Calculated properties

## ZnAgNiLa<sub>2</sub> (space group P2<sub>1</sub>/m), (001) facet, 20.7 Å thick film
WC results
average DOS within approximately ±0.2 eV of the Fermi level: 0.775 states/eV per atom

## ZnKP (space group P6<sub>3</sub>/mmc), (11-20) facet, 10.1 Å thick film
LDA results
γ<sub>surf</sub>: 0.7 J/m²

## In<sub>3</sub>AuZr<sub>4</sub> (space group P4/mmm), (110) facet, 4.4 Å thick film
HSE06 results
average DOS within approximately ±0.2 eV of the Fermi level: 1.288 states/eV per atom

## LiTlHgTe2 (space group C2/m)
N12 results
remark: doubtful: it includes the strain energy of another functional's geometry
formation energy: -0.4 eV per atom

## VNbTaC<sub>2</sub> (space group R3m), Si<sub>C</sub> (next to 3 Ta and 3 V), 1 in every 14 substituted
r2SCAN+SOC results
average DOS within approximately ±0.4 eV of the Fermi level: 0.408 states/eV per atom

## PtAu5 (space group Cmmm), (010) surface, 11.9 Å film
HSE06 results
remark: doubtful: the k-mesh, or the interpolation on it, may be too coarse
average DOS within approximately ±0.2 eV of the Fermi level: 0.273 states/eV per atom

## Al<sub>3</sub>Fe<sub>2</sub>Si (space group Fd-3m), Ga<sub>Al</sub>, 1 in every 12 substituted
LDA results
average DOS within approximately ±0.4 eV of the Fermi level: 0.585 states/eV per atom

## SnCd<sub>6</sub>O<sub>8</sub> (space group Fm-3m), Sn<sub>i</sub><sup>×</sup>, supercell size: 30 atoms
r²SCAN results
greatest distance moved by any host atom: 0.101 Å

## MnMoV<sub>2</sub>, (110) surface slab, thickness ≈ 8 Å
HSE06 results
calculated energy gap: 0.0 eV

## Ni<sub>2</sub>Fe<sub>3</sub>Mn (space group P4mm), Pt<sub>Ni</sub> (next to 6 Fe, 4 Mn and 4 Ni), with 12.5% platinum
PBEsol results
length of lattice vector a: 2.830 Å
lattice constant c: 8.651 Å
mean dopant-site bond length (CN = 14): 2.676 Å
lattice volume change on a per-atom basis: 1.947 %

## Zr<sub>3</sub>Hf<sub>2</sub>C<sub>2</sub>N<sub>3</sub> (space group I4/mmm), (110) facet, 9.2 Å thick film
r2SCAN+SOC results
vacuum work function: 2.5 eV

## In<sub>2</sub>Rb<sub>2</sub>As<sub>2</sub>O (space group C2/m)
optB88-vdW results
remark: doubtful
directional harmonic mean hole mass ⟨1/m<sub>h</sub>*⟩⁻¹: 0.370 mₑ

## Ta<sub>4</sub>HfN<sub>4</sub> (space group I4/m)
PET-OMAD-S (machine-learned potential) results
atomic volume: 12 Å^3/atom

## PtLa<sub>2</sub>Ba (space group R-3m), v<sub>La</sub><sup>×</sup>, 28-atom cell, chemical potentials of the pure elements
PBEsol results
defect formation enthalpy ΔH<sub>f</sub>: 2.0 eV

## GaBP<sub>2</sub> (space group P-4m2)
SCAN+rVV10 results
calculated widest band gap in the vicinity of the Fermi level: 0.667 eV
calculated E<sub>LUMO</sub> − E<sub>HOMO</sub>: 0.667 eV

## wurtzite MgTe (space group P6<sub>3</sub>mc), Sn<sub>Mg</sub>, 1 in every 24 substituted
r²SCAN results
calculated widest band gap in the vicinity of the Fermi level: 2.035 eV
calculated E<sub>LUMO</sub> − E<sub>HOMO</sub>: 2.035 eV
experimental value: undoped MgTe (β, wurtzite, P63mc): band gap 3.49 eV (direct)

## AlTi<sub>2</sub>C (space group R3m), Zr<sub>Ti</sub> (site 1 of 2), 1 in every 14 substituted
PBEsol results
substitution energy E<sub>sub</sub>: 0.4 eV

## Y3Mn2Ge7 (space group P2/m), neutral Ge vacancy (site 3 of 4), 24-atom cell
HISS results
average DOS within approximately ±0.4 eV of the Fermi level: 0.361 states/eV per atom
DOS spin polarization near E<sub>F</sub>: -16.03 %
total magnetization of the cell: 13.11 μB
maximum local spin moment: 3.764 μB

## GaPt<sub>6</sub>Ti (space group P4/mmm), N<sub>i</sub><sup>×</sup>, 32-atom cell, chemical potentials of the pure elements
HSE06 results
remark: doubtful: it includes the strain energy of another functional's geometry
defect formation enthalpy ΔH<sub>f</sub>: 2.8 eV

## post-titanite CaGe<sub>2</sub>O<sub>5</sub>
r²SCAN results
formation energy: -2.3 eV per atom

## AlGa<sub>7</sub>Sb<sub>8</sub> (space group Pmm2), v<sub>Ga</sub><sup>×</sup> (site 2 of 5), 32-atom cell, chemical potentials of the pure elements
HSE06 results
remark: doubtful: it includes the strain energy of another functional's geometry
defect formation enthalpy ΔH<sub>f</sub>: 2.9 eV

## WNiCa<sub>2</sub>O<sub>6</sub> (space group P2<sub>1</sub>/c)
vdW-DF-cx results
net magnetic moment μ: 0.2 μB per atom

## Ga<sub>2</sub>Al<sub>2</sub>N<sub>2</sub>PSb (space group Amm2)
PET-OMat-S (machine-learned potential) results
atomic volume: 17 Å^3/atom

## Ni3AgAl4 (space group P4/mmm), neutral Ni-on-Ag antisite, 32-atom cell
r2SCAN+rVV10 results
average DOS within approximately ±0.4 eV of the Fermi level: 0.378 states/eV per atom